First-principles data

FrAgCu2Te2 (space group C2/m) / r2SCAN+D3(BJ)-ATM / m_e* 0.36 m_e